Simulation summary

1. tetragonal Ga1 Mg2 Rh4 Si1 (P4/mmm): r2SCAN meta-GGA imaginary dielectric function ε_2 (interband only) at 3 eV 10, imaginary dielectric function ε_2 (interband only) at 5 eV 4.9
2. orthorhombic Ni2 Y1 Zr1 (Amm2): r2SCAN meta-GGA imaginary dielectric function ε_2 (interband only) at 3 eV 14, imaginary dielectric function ε_2 (interband only) at 5 eV 8.2
3. tetragonal Al1 Au5 Mg4 (P4/mmm): r2SCAN meta-GGA imaginary dielectric function ε_2 (interband only) at 3 eV 3.0, imaginary dielectric function ε_2 (interband only) at 5 eV 2.6
4. Y3Mg3RhZn2 (P-62m): r2SCAN meta-GGA imaginary dielectric function ε_2 (interband only) at 3 eV 8.9, imaginary dielectric function ε_2 (interband only) at 5 eV 5.7
5. tetragonal Ni1 Pd4 Sc5 (P4/mmm): r2SCAN meta-GGA imaginary dielectric function ε_2 (interband only) at 3 eV 5.9, imaginary dielectric function ε_2 (interband only) at 5 eV 14
6. orthorhombic Ca1 Mg6 Sr5 (Immm): r2SCAN meta-GGA imaginary dielectric function ε_2 (interband only) at 3 eV 4.6, imaginary dielectric function ε_2 (interband only) at 5 eV 1.5
7. Mg3Ga2Al3 (P63/mmc): r2SCAN meta-GGA imaginary dielectric function ε_2 (interband only) at 3 eV 11, imaginary dielectric function ε_2 (interband only) at 5 eV 2.4
8. WRh2Ir (Ama2): r2SCAN meta-GGA imaginary dielectric function ε_2 (interband only) at 0.5 eV 61, imaginary dielectric function ε_2 (interband only) at 0.75 eV 46, imaginary dielectric function ε_2 (interband only) at 1 eV 36, imaginary dielectric function ε_2 (interband only) at 1.25 eV 31, imaginary dielectric function ε_2 (interband only) at 1.5 eV 32, imaginary dielectric function ε_2 (interband only) at 2 eV 43